With r2SCAN+SOC, we obtain for NbMo3S7Se (space group Cm) a D(E) averaged from about 0.4 eV below to about 0.4 eV above E_F of 0.277 states/eV per atom. Calculations on Mo2Co3Si (space group P63/mmc) with HSE06 yield a D(E) averaged from about 0.4 eV below to about 0.4 eV above E_F of 0.627 states/eV per atom. Calculations on trigonal Nb1 S8 W1 Zr2 (space group P3m1) (at 1.5 GPa) with r2SCAN+D3(BJ) yield a D(E) averaged from about 0.4 eV below to about 0.4 eV above E_F of 0.316 states/eV per atom. Calculations on cubic Cr4 In1 Ni1 Se8 (space group F4̄3m) (+1.5% uniaxial strain along [001]) with BEEF-vdW (remark: doubtful) yield a D(E) averaged from about 0.4 eV below to about 0.4 eV above E_F of 0.393 states/eV per atom, a DOS spin polarization near E_F of 79.29 % and a largest atomic spin magnetic moment of 3.030 Bohr magnetons.